Computed values

Task: estimate the HSE12s result for Nb3Ru4In (R-3m) (ε_biax = +1.5% in the (0001) plane).
Answer: computed band-gap energy 0.0 eV